Computed values

Pb2ZnS3 (Immm) by PBEsol → lowest Γ-point phonon frequency excluding acoustic modes (imaginary reported as negative) -126.6 1/cm
Sn2NbTe6 (C2/m) by rev-vdW-DF2 → lowest Γ-point phonon frequency excluding acoustic modes (imaginary reported as negative) -49.58 1/cm
Ga3AlN2Sb2 (Cmm2), on the lattice of Ga3AlN2As2 by PET-OMAD-S (machine-learned potential) → lowest Γ-point phonon frequency excluding acoustic modes (imaginary reported as negative) 44.21 1/cm
MoGeSi (C2/m) by SevenNet-l3i5 (machine-learned potential) → lowest Γ-point phonon frequency excluding acoustic modes (imaginary reported as negative) 119.2 1/cm
RbLiTeCl6 (P312) by PET-MAD-S 1.6 (machine-learned potential) → lowest Γ-point phonon frequency excluding acoustic modes (imaginary reported as negative) 50.26 1/cm
omega-molybdenum by PBEsol → lowest Γ-point phonon frequency excluding acoustic modes (imaginary reported as negative) -205.3 1/cm
YZn2AlSi (Imm2) by PBEsol → lowest Γ-point phonon frequency excluding acoustic modes (imaginary reported as negative) 98.88 1/cm, electron-phonon mass enhancement parameter λ 0.348, 300 K electron mean free path 7.685 nm
La2PdCuGe2 (P-6m2), at 6 GPa by r2SCAN → lowest Γ-point phonon frequency excluding acoustic modes (imaginary reported as negative) 19.65 1/cm
BaIrTe (P-6m2) by PET-OMat-S (machine-learned potential) → lowest Γ-point phonon frequency excluding acoustic modes (imaginary reported as negative) 25.95 1/cm
YScCu2O4 (P-3m1) by MACE-MPA-0+D3(BJ) (machine-learned potential) → lowest Γ-point phonon frequency excluding acoustic modes (imaginary reported as negative) 35.68 1/cm
Li2BaSnO4 (I-42m) by rigid-ion Morse (force field) → lowest Γ-point phonon frequency excluding acoustic modes (imaginary reported as negative) 127.8 1/cm
HfIrAgSn (I-4m2) by PET-OMAD-S (machine-learned potential) (remark: doubtful: it relaxed to a cell whose proportions differ from the given one's by over 8%) → lowest Γ-point phonon frequency excluding acoustic modes (imaginary reported as negative) 80.61 1/cm
tin dioxide (I4/m), on the lattice of PbO2 by PBEsol → lowest Γ-point phonon frequency excluding acoustic modes (imaginary reported as negative) 75.27 1/cm
CGe2Si5 (P3m1), +2.25% shear strain between [11-20] and [1-100] by GFN1-xTB (tight binding) → lowest Γ-point phonon frequency excluding acoustic modes (imaginary reported as negative) 56.83 1/cm
Cd2HgSeTe2 (Imm2) by r2SCAN → lowest Γ-point phonon frequency excluding acoustic modes (imaginary reported as negative) 20.84 1/cm
Pb6SnS7 (R-3m) by PBEsol → lowest Γ-point phonon frequency excluding acoustic modes (imaginary reported as negative) 25.80 1/cm